crystal & space group & case & theory & remark & result \\
\hline
CH₄ on Al-terminated θ-CuAl₂(001) & - & - & detailed balance with unit sticking on optB88-vdW//rev-vdW-DF2 & the same calculation in rev-vdW-DF2 missed its lab check on binding energies & common logarithm of the desorption rate coefficient k_des in s⁻¹ at 200 °C 11.0; common logarithm of the desorption rate coefficient k_des in s⁻¹ at 300 °C 11.1; common logarithm of the desorption rate coefficient k_des in s⁻¹ at 400 °C 11.1 \\
the gas-phase dissociation In(OEt)3 → In(OEt)2 + OEt & - & - & r²SCAN-D4//ωB97X-D3(BJ) & not checked against measurements; a structure keeps a stray imaginary mode & 0 K bond dissociation energy 2.62 eV \\
a-In–Ga–Zn–O with cation ratio In:Ga:Zn = 4:1:1 & - & Ga atom (bonded to 5 O at 1.83 to 2.13 Å), defect-free, melt-quenched sample 2 & r²SCAN with semicore states & such values missed their lab check; a learned potential made the glass & ⁷¹Ga quadrupole coupling C_Q (eQV_zz/h) -27.1 MHz \\
the reaction HCOOH* + F* → HCOO* + HF* on Ir(211) & - & - & rev-vdW-DF2 & this method missed its lab check; a lower minimum lies just before the saddle; the saddle is mainly another motion than the bond's breaking & E_a relative to separately adsorbed reactants 0.03 eV \\
a-SiO₂ with an OH site density of 4.1 sites/nm² & - & reaction O-[C4H12NSi]* + Zr(NMe2)4 → O-Zr(NMe2)3* + [C4H12NSi]NMe2 (Zr(NMe2)4 = tetrakis(dimethylamido)zirconium) at a full inhibitor layer of bis(dimethylamino)dimethylsilane (bound by SiMe2(NMe2)2 + H* → SiC4H12N* + C2H7N; 2.1 per nm²), surface cell area 1.45 nm², p = 10 Pa & transition-state theory on rev-vdW-DF2//r²SCAN+rVV10 & not checked against measurements; an unconfirmed saddle; one patch of a glass that a learned potential made; the slab has a lower form; with estimated vibrations & log10 of the net turnover frequency in s⁻¹ at 150 °C, neglecting competing reactions -23.9; log10 of the net turnover frequency in s⁻¹ at 250 °C, neglecting competing reactions -20.4; log10 of the net turnover frequency in s⁻¹ at 350 °C, neglecting competing reactions -17.9 \\
ruthenium aluminide & Pm3̄m, cubic & crystal surface cut parallel to the (3 3 1̄) plane, off-axis (110), non-reconstructed, step termination of second-lowest PBEsol energy at midpoint μ, min. coordination 7 at Ru, Al deficiency of 0.5 atoms/period after accounting for bulk and terraces & LDA on rescaled PBEsol geometries & not checked against measurements & electron work function 5.00 eV \\
hydroxylated α-Al₂O₃(0001) (15.3 bridging OH per nm²) with adsorbed BF₃ & - & undissociated, 0.73 molecules/nm² & r²SCAN+rVV10 & not checked against measurements & adsorbate binding energy E_b (more negative = stronger binding) -1.59 eV \\
pristine Rh(111) & - & Cl atom (in Cl5W; bonded to W, and to 2 Rh of the surface) of reacted WCl6 (split into Cl5W (on Rh) and Cl (on Rh)), 1.01 nm⁻² coverage & r²SCAN ΔSCF on r²SCAN+rVV10 geometries & not checked against measurements; other products may be lower & ΔE_B(Cl 2p3/2) relative to W-bonded Cl in WCl₆ gas with the surface's pre-adsorption work function added -2.01 eV; initial-state contribution to the Cl 2p3/2 core-level shift relative to Cl bonded to W in gas-phase WCl₆, with the work function of the adsorbate-free surface added 0.50 eV; final-state relaxation contribution to the Cl 2p3/2 chemical shift from chlorine bonded to tungsten in the free WCl₆ molecule, vacuum-referenced by adding the adsorbate-free surface's work function -2.51 eV \\
bare Cu(111) & - & O atom (bonded to H, and to 3 Cu of the surface) of intact adsorbed OH, coverage 1.14 per nm² & RPBE ΔSCF on r²SCAN+rVV10 geometries & - & O 1s core-electron binding energy (CEBE) from E_F on a scale anchored to one measured line 531.17 eV \\
the bcc Mo(110) / Hf-terminated CuAl2-type Hf2Si(110) junction & - & listed from the bottom up, matched at 10:3 surface cells, strained by up to 1%, close-packed rows parallel & DFT (r2SCAN) & this method missed its lab check; an idealized interface; it has moments that may be an artifact; a lower structure may exist & interfacial work of adhesion, Hf₂Si overlayer on Mo 4.34 J m-2 \\
NaCu4S4 & P-3m1 & r2SCAN structure & LAK & - & (ρ₀λ)_a, constant mean free path 18.6 ×10⁻¹⁶ Ω m²; ρλ along the c axis at constant λ 3700 ×10⁻¹⁶ Ω m²; ρλ (constant λ, from direction-averaged σ) 27.9 ×10⁻¹⁶ Ω m² \\
a-In–Ga–Zn–O with cation ratio In:Ga:Zn = 2:1:1 & - & Ga atom (bonded to 4 O; 2.96 Å from the defect) at interstitial H (charge -1; as a hydroxyl; nearest metals In at 2.5 Å, In at 2.7 Å, Zn at 2.7 Å, In at 2.8 Å and Ga at 3.0 Å) & DFT (r2SCAN) & such values missed their lab check; a learned potential made the glass; metals trap two of the electrons, and in HSE06 such forms are almost never as stable as charge +1; includes a lasting rearrangement of the glass & ⁷¹Ga quadrupole coupling C_Q (eQV_zz/h) -12.8 MHz; η (EFG) 0.59 \\